According to r2SCAN+rVV10 shifted to the HSE06 gap, sodium scandium telluride (NaScTe2) [R-3m] has a static refractive index n(0) of 2.76, an ε∞ of 7.61, a refractive index at 589 nm of 3.44, a long-wavelength birefringence of 0.279, an optical anisotropy Δn (589 nm) of 0.841 and a direct-transition absorption onset at α = 1 × 10⁴ cm⁻¹ of 2.15 eV.
According to r2SCAN, PtRhO2 [R-3m] has an absorptive part of the interband relative permittivity at 3 eV of 14 and an absorptive part of the interband relative permittivity at 5 eV of 3.0.
At the r2SCAN+rVV10 level, La8P3NTe4 [R-3m] shows a formation energy of -1.8 eV per atom.
At the r2SCAN+U level, potassium iron chromium oxide (KFeCr2O8) [C2/m] shows an O 2p orbital occupancy per atom of 4.7 and a centroid of the occupied O 2p PDOS (E_VBM = 0) of -2.27 eV.
According to r2SCAN, Hf3ZrC2S2 [P3m1] has a nearest-neighbour Hf–C distance of 2.27 Å, a nearest-neighbour Zr–C distance of 2.33 Å and a nearest-neighbour Hf–S distance of 2.65 Å.
According to r2SCAN, PbY2O2 [I4/mmm] has a lead 6s density of states at the Fermi energy per eV per lead atom of 0.040, a lead 6p density of states at the Fermi energy per eV per lead atom of 0.73, an yttrium 4d density of states at the Fermi energy per eV per yttrium atom of 0.15 and an oxygen 2p density of states at the Fermi energy per eV per oxygen atom of 0.033.
According to r2SCAN, the Ba-Au-Ga compound BaAu5Ga3 [Cmcm] has an absorption cross section per particle volume (C_abs/V) for a small sphere immersed in water, 400 to 700 nm of 21 μm²/μm³ and an absorption cross section per particle volume (C_abs/V) for a small sphere immersed in water, 700 to 1350 nm of 3.9 μm²/μm³.
At the r2SCAN+U level, thallium nickel osmium oxide (TlNiOs2O8) [P-3] shows a nearest-neighbour Os–O distance of 1.75 Å, a nearest-neighbour Ni–O distance of 2.02 Å and a nearest-neighbour Tl–O distance of 3.07 Å.